{"compound": "Ga₇Zn₄O₄N₇HF", "space_group": "Pmn2₁", "method": "HSE06+D3", "calculated band gap [eV]": 2.46}